Computed values

At the MACE-MPA-0 (machine-learned potential) level, MgPd2Ag [No. 216] shows an E_f of -0.36 eV atom⁻¹. According to SCAN, Ir4MgZnAl2 [No. 139] (remark: doubtful: it includes the strain energy of another functional's geometry) has an E_f of -0.77 eV atom⁻¹. At the optB86b-vdW level, Zr3Pt [No. 63] (remark: doubtful: it includes the strain energy of another functional's geometry) shows an E_f of -0.58 eV atom⁻¹. According to OFR2, LaPd4Al3 [No. 166] (remark: doubtful: it includes the strain energy of another functional's geometry) has an E_f of -0.86 eV atom⁻¹. According to optB88-vdW, WSnS4 [No. 8] (remark: doubtful: it includes the strain energy of another functional's geometry) has an E_f of -0.46 eV atom⁻¹. According to MS-B86bl, TiWAs2 [Pmc21] (remark: doubtful: it includes the strain energy of another functional's geometry) has an E_f of -0.48 eV atom⁻¹. At the rVV10 level, Al2TeSe4 [No. 12] shows an E_f of -0.59 eV atom⁻¹. At the r²SCAN level, Cd2Zn2SeTe3 [P3m1] shows an E_f of -0.56 eV atom⁻¹. According to HSE06, Ru3As [No. 223] (remark: doubtful: it includes the strain energy of another functional's geometry) has an E_f of 0.53 eV atom⁻¹. At the GGA-PBEsol level, Pb2CdBeSe4 [No. 156] shows an E_f of -0.38 eV atom⁻¹. At the GGA-PBEsol level, Zr4VC4 [I4/m] shows an E_f of -0.74 eV atom⁻¹. According to PET-OMat-S (machine-learned potential), Pd5In [No. 12] has an E_f of -0.32 eV atom⁻¹.